[r²SCAN+U] SrEuVO2Br2 (space group I4mm): site moments (Eu) = 6.78 μB
[DFT-r2SCAN] Ag5Al6 (space group C2/m): bulk modulus = 102 GPa
[r²SCAN+rVV10] CsNaSb (space group I4/mmm): distance to the next valence band = 0.00 eV
[r²SCAN+rVV10] Au2SbS2 (space group C2/m), 121Sb Mössbauer spectrum: isomer shift against InSb (Sb) = -4.03 mm/s, quadrupole coupling (Sb) = 15.77 mm/s, field gradient Vzz (Sb) = -36.0 ×10²¹ V/m², field gradient's asymmetry (Sb) = 0.30